Simulation summary

Compound; Symmetry; System; Functional; Remark; Result
amorphous In-Zn oxide (In:Zn = 1:5); -; "O atom (bonded to 1 In and 2 Zn; to 1 In and 3 Zn without the defect; 2.16 Å from the defect) at an O vacancy (charge +2; the missing O was bonded to 4 Zn; nearest metals Zn at 1.9 Å, Zn at 2.3 Å, Zn at 2.3 Å, Zn at 2.6 Å and Zn at 3.1 Å)"; LAK on r2SCAN geometries; "such values missed their lab check; a learned potential made the glass"; NQCC C_Q for ¹⁷O 3.25 MHz
rutile TiO2 with 1 Y for Ti and 1 Sb for Ti in 8 formula units; -; lowest arrangement found, stress-free, space group C2/m, the ideal rutile cell's axes a ≤ b; r2SCAN+rVV10; "this method missed its lab check; functionals disagree on whether it's polar; undoped rutile TiO2 comes out much too soft"; "wavenumber of the soft transverse optical phonon polarised along a 17 cm^-1; soft-mode frequency (E ∥ b) 17 cm^-1; soft-mode frequency (E ∥ c) 69 cm^-1; relative weight of the soft mode in the phonon part of the permittivity (E ∥ a) 0.54; soft-mode fraction of the ionic dielectric tensor component ε_ion,bb 0.54; fractional soft-mode contribution to ε_ion along c 0.81"
(Be, Zr)-codoped w-GaN with Be on 16.7% and Zr on 16.7% of cation sites; -; no applied stress, one SQS realization with cell contents Ga32Be8Zr8N48; r2SCAN+rVV10; -; "average Bader charge of Ga 1.64 e; average Bader charge of Be 1.73 e; average Bader charge of Zr 2.30 e; average Bader charge of N -1.76 e"
molybdenum; Im-3m; Mn solute atom at the (110) surface, (5 4 -1) vicinal without reconstruction, 11.5 Å wide terraces separated by steps running along [1-11], Mn–Mn spacing 8.1 Å parallel to the steps, with respect to Mn replacing an outermost-layer Mo atom midway between steps; DFT-PBEsol; not checked against measurements; "substitutional site energy at a step-edge Mo position -0.18 eV; site energy for substitution of a top-layer Mo atom at the foot of the step 0.31 eV; E_site (solute adatom attached to the step, μ_Mo = E_bulk per atom) 0.08 eV; energy of the terrace adatom site, with the extra Mo atom at its bulk chemical potential 0.81 eV"
the reaction Ru(acac)2(CO)* → Ru(acac)(CO)* + acac* on Ru(0001); -; acac: acetylacetonate; rev-vdW-DF2; this method missed its lab check; Ea from the adsorbed reactant 0.48 eV
electron-impact dissociative attachment of PHCl gas forming PCl and H⁻; -; -; PBE0-D3(BJ)//ωB97X-D3(BJ); not checked against measurements; thermochemical threshold at 0 K 2.38 eV
wurtzite GaN with Zn on 16.7% of the cation sites and Ti on 16.7% of the cation sites; -; stress-free, one quasi-random Ga32Zn8Ti8N48 cell; HSE06 on r2SCAN+rVV10 geometries; this method missed its lab check; computed Eg (counting any defect levels) 2.47 eV
clean TiN (100) facet; -; "reaction [C5HF6O2]* + Ru(tmm)(CO)3 → [C5HF6O2]Ru(tmm)(CO)2* + CO (Ru(tmm)(CO)3 = tricarbonyl(trimethylenemethane)ruthenium) at a full inhibitor layer of hexafluoroacetylacetone (enol) (bound by Hhfac → C5HO2F6* + ½ H2; 2.8 per nm²), 1.78 nm² surface unit cell"; optB88-vdW//r2SCAN+rVV10; "not checked against measurements; from a constrained structure, not a true saddle"; transition-state energy relative to the separated reactants 5.31 eV